{"formula": "FeBi2", "sg": "I4/mcm", "case": "+−+− spin arrangement", "xc": "DFT-LDA", "calculated band gap E_g [eV]": 0.00}
{"formula": "pyrochlore Bi2Ir2O7", "xc": "MS1", "reflectance at 589 nm [%]": 12.89, "n at 589 nm": 2.019, "extinction coefficient at 589 nm": 0.395, "n at 193 nm": 1.724, "extinction coefficient at 193 nm": 1.808}